Calculated properties

r²SCAN predicts that Cu2MgO4 [I41/a] has a Mg quadrupolar coupling constant C_Q (absolute value) of 4.15 MHz, a frequency of the uppermost Mg NQR line of 1.25 MHz, an electric field gradient V_zz at O of -11.8 ×10²¹ V/m², an O quadrupolar asymmetry parameter η_Q of 0.60, an O quadrupolar coupling constant C_Q (absolute value) of 7.31 MHz and a frequency of the uppermost O NQR line of 2.07 MHz.
r²SCAN predicts that CaRu2GeN [Cmcm] has a Ru quadrupolar coupling constant C_Q (absolute value) of 96.5 MHz, a frequency of the uppermost Ru NQR line of 25.9 MHz, an electric field gradient V_zz at Ge of -4.01 ×10²¹ V/m², a Ge quadrupolar asymmetry parameter η_Q of 0.76, a Ge quadrupolar coupling constant C_Q (absolute value) of 19.0 MHz and a frequency of the uppermost Ge NQR line of 3.01 MHz.